First-principles data

With r2SCAN+rVV10, we obtain for AgTaSb2Te6 (space group P-1) a crystallographic density Dx of 7.18 g/cm^3, a ΔE vs. competing phases of 48 meV/atom, an atomization energy per atom of 3.37 eV per atom and a D(EF) of 0.17 per eV per atom. Calculations on Sr2Nb2O5 (space group I4/mmm) with r2SCAN meta-GGA yield a crystallographic density Dx of 5.72 g/cm^3 and a D(EF) of 0.279 per eV per atom. Calculations on TiTaBi2 (space group P-1) with r2SCAN+rVV10 yield a crystallographic density Dx of 11.94 g/cm^3, a ΔE vs. competing phases of 40 meV/atom, an atomization energy per atom of 4.70 eV per atom and a D(EF) of 0.55 per eV per atom. Calculations on Zn3WO5 (space group P3) with r2SCAN meta-GGA yield a crystallographic density Dx of 7.44 g/cm^3, a ΔE vs. competing phases of 112 meV/atom and an atomization energy per atom of 4.65 eV per atom. Calculations on YCoZn4 (space group R3m) with r2SCAN meta-GGA yield a crystallographic density Dx of 7.35 g/cm^3, an atomization energy per atom of 2.64 eV per atom and a D(EF) of 0.219 per eV per atom. Calculations on SrLaCuN2 (space group Cmcm) with r2SCAN meta-GGA yield a crystallographic density Dx of 5.93 g/cm^3, a ΔE vs. competing phases of -22 meV/atom and an atomization energy per atom of 4.80 eV per atom. With r2SCAN meta-GGA, we obtain for MoMnAl2Ge2 (space group C2) a crystallographic density Dx of 6.65 g/cm^3, a ΔE vs. competing phases of 72 meV/atom, an atomization energy per atom of 4.14 eV per atom and a D(EF) of 0.17 per eV per atom. With r2SCAN+rVV10, we obtain for SrSn3 (space group P-3m1) (ISPIN = 1) a crystallographic density Dx of 5.47 g/cm^3, an atomization energy per atom of 3.52 eV per atom and a D(EF) of 0.065 per eV per atom.